{"compound": "amorphous InGaZnO4", "system": "O atom (bonded to 2 In and 2 Zn; 3.44 Å from the defect) at interstitial H (charge +1; as a hydroxyl; nearest metals Zn at 2.4 Å, In at 2.7 Å, In at 2.9 Å, Zn at 2.9 Å and In at 2.9 Å)", "method": "LAK on r2SCAN geometries", "remark": "such values missed their lab check; a learned potential made the glass; includes a lasting rearrangement of the glass", "electric quadrupole coupling constant C_Q of the O-17 nucleus [MHz]": -2.52}